DFT results

At the transition-state theory with Eckart tunneling on r2SCAN-D4//ωB97X-D3(BJ) level, Ga(CH₃)₃ + H₂O₂ → Ga(CH₃)₂(OOH) + CH₄ (gas-phase protonolysis) (remark: the same calculation in ωB97M-V missed its lab check on rates) shows a log₁₀[k∞(100 °C)/(cm³ molec⁻¹ s⁻¹)] of -15.7, a log₁₀[k∞(200 °C)/(cm³ molec⁻¹ s⁻¹)] of -15.3, a log₁₀[k∞(300 °C)/(cm³ molec⁻¹ s⁻¹)] of -15.0 and a log₁₀[k∞(400 °C)/(cm³ molec⁻¹ s⁻¹)] of -14.7. According to HSE06 on r2SCAN+rVV10 geometries, Si dopant on the Ga sublattice at the (101̄0)-plane 180° domain wall in wurtzite GaN (the zigzag inversion boundary IDB*, charge +1, one defect per 99 Å² of wall) (remark: not checked against measurements; uncorrected for its images' field, which can attract the wall) has a defect binding energy at the domain wall, where positive values favor binding of 0.179 eV and a magnitude of ΔE between the domains on either side of the wall of 0.000 eV. According to r2SCAN with HSE06 band edges, Cu in an interstitial position in baddeleyite (zirconium oxide) (with the pure elements as reservoirs) (remark: a lower state may be missing; not checked against measurements) has a midgap formation energy of 2.09 eV and a most stable charge state with the Fermi level at midgap of 1 e. According to RPBE//rev-vdW-DF2, (CH3)2NNH2 adsorbed on Ru(0001) precovered with 1.3 dmbd per nm² (1.59 nm² cell, dmbd: 2,3-dimethylbutadiene) (remark: the same calculation in rev-vdW-DF2 missed its lab check on clean surfaces) has an adsorption energy ΔE_ads (exothermic negative) of -0.13 eV.